Within PBEsol, orthorhombic CoFeMnNi (#47) is found to have a total magnetic moment per atom of 1.04 μ_B/atom. In the lab, CoFeMnNi (fcc, Fm-3m) shows a saturation moment per atom of 0.19 μB (as-cast, not at 0 K). monoclinic AlIn<sub>3</sub>N<sub>4</sub> (#6) (+1.5% equibiaxial strain in (100)) was studied in PBEsol, where its cell volume per atom equals 14.3 Å³/atom. Within MACE-MPA-0 (machine-learned potential), orthorhombic GeNi<sub>2</sub>Si (#26) (+1.2% equibiaxial strain in (001)) is found to have a strain energy per atom of 2.060 meV/atom and an avg. in-plane stress (+ = tension) of 2.113 GPa. Within MACE-MPA-0 (machine-learned potential), Li2LaSn (Fm-3m) is found to have a ΔH<sub>f</sub> of -0.49 eV/atom. Within PET-OMat-S (machine-learned potential), t-HfO<sub>2</sub> (biaxially strained by +2% in the (001) plane, cell otherwise fixed) is found to have a strain energy per atom of 16.00 meV/atom and an avg. in-plane stress (+ = tension) of 10.92 GPa. Within PBEsol, CSi2 (Cm) is found to have an average C-site bond length (4 nearest neighbors) of 1.899 angstrom. tetragonal GeO<sub>2</sub>Sn (#129) was studied in mBJ, where its calculated direct band gap equals 2.525 eV. Within PBE+U, orthorhombic Eu<sub>2</sub>MgO<sub>9</sub>Ti<sub>3</sub> (#42) is found to have a cell volume per atom of 11.6 Å³/atom. tetragonal Bi<sub>2</sub>Cu<sub>4</sub>LiP (#123) was studied in PBEsol, where its D<sub>calc</sub> equals 7.214 g/cm³, its mean distance to the closest neighbouring atom equals 2.465 angstrom, its lattice parameter a equals 3.610 angstrom, its unit cell dimension c equals 12.54 angstrom and its average Bi-site bond length (5 nearest neighbors) equals 2.764 angstrom. Within PBE, trigonal N<sub>2</sub>SnZn (#156) (fixed ZnGeN<sub>2</sub> cell) (remark: without LO-TO splitting) is found to have a highest optical phonon frequency at Γ of 706 cm-1. Within PBE, Cu6SnSb (Pmm2) (+3% uniaxial strain along [001], other dimensions held) (remark: doubtful) is found to have a strain energy per atom of 4.529 meV/atom. Within PBEsol, Sc2InBN4 (P4/mmm) is found to have a N(E) within ~0.2 eV of E<sub>F</sub> of 0.113 states/eV per atom, a Voigt–Reuss–Hill shear modulus of 82.09 GPa, an E<sub>VRH</sub> of 200.0 GPa, a C<sub>11</sub> of 261.1 GPa, a C<sub>12</sub> of 32.95 GPa and a C<sub>13</sub> of 57.81 GPa. SiGe5N8 (Pm) (-0.8% biaxial strain in the (001) plane) was studied in HSE06@PBE, where its calculated direct band gap equals 4.121 eV. Within PBEsol, tetragonal AlCNZr (#123) (+1.5% equibiaxial strain in (001)) is found to have a strain component in the direction normal to (001) of -1.018 %. rhombohedral Al<sub>2</sub>AsGa<sub>2</sub>Sb<sub>3</sub> (#160) (-1.5% [0001] uniaxial strain) was studied in r2SCAN, where its calculated E<sub>gap</sub> equals 0.70 eV. A two-dimensional structure of NbS<sub>3</sub>Se<sub>3</sub>W<sub>2</sub> was studied in PBEsol, where its lattice parameter a equals 3.274 angstrom, its b equals 16.97 angstrom, its mean distance to the closest neighbouring atom equals 2.442 angstrom and its thickness between the outermost atoms equals 3.465 angstrom.